Calculated properties

Crystal & System & Functional & Remark & Result \\
\hline
bare Ir(111) & surface Ir atom (bonded to 9 Ir, and to Cl of the adsorbate; level with the adsorbate-free surface's top heavy atom; one of 3 alike) beside reacted HCl (split into Cl (on Ir) and H (on Ir)), coverage 0.98 per nm² & PBEsol ΔSCF on r²SCAN+rVV10 geometries & other products may be lower & E$_{B}$(Ir 4f7/2) (E$_{F}$ = 0, calibrated to one experimental line) 60.47 eV; ΔE$_{B}$(Ir 4f7/2) relative to the substrate line -0.34 eV \\
clean IrO$_{2}$(110) & - & RPBE ΔSCF on r²SCAN+rVV10 geometries & its lab check passed, but had no case like this; the thin slab distorts; its calibration, in a metal, may not carry over & bulk Ir 4f7/2 BE (interior line, vs. E$_{F}$, calibrated to one measured peak) 61.86 eV \\